DFT results

r²SCAN run on SrGe2B2O8 (Pnma) finished: electron effective mass m* = 0.54 m0
r²SCAN run on ordered AgBr0.5Cl0.5 (R-3m) finished: electron effective mass m* = 0.25 m0
r2SCAN+D4 run on GeTe3I2 (P-3m1) finished: electron effective mass m* = 0.21 m0
HSE06 with spin-orbit coupling where it matters run on Ba2ZnN2 (I4/mmm) finished: electron effective mass m* = 0.64 m0
r2SCAN+D4 run on LiH2PO2 (C2/m) finished: electron effective mass m* = 1.00 m0
r2SCAN+rVV10 run on Cd8Te7Cl2 (Cm) finished: electron effective mass m* = 0.17 m0
r2SCAN+rVV10 run on BaCdSe2 (P3m1) finished: electron effective mass m* = 0.20 m0
r²SCAN run on BaSbO2Cl (Cmcm) finished: electron effective mass m* = 0.91 m0
r²SCAN run on aluminum orthoarsenate (I41md) finished: electron effective mass m* = 0.35 m0
r²SCAN run on RbSbO2 (C2/c) finished: electron effective mass m* = 1.04 m0
r²SCAN run on GaAlO3 (R3c) finished: electron effective mass m* = 0.36 m0
r²SCAN run on InAl2N3 (Cmc21) finished: electron effective mass m* = 0.28 m0